DFT results

PET-MAD-S 1.6 (machine-learned potential) run on MoSe2, sheet finished: heat of formation = -0.6 eV atom⁻¹
PW91 run on rhombohedral CdPbSSe (space group R3m), constrained to the CdHgSSe lattice finished: calculated E_gap = 0.6 eV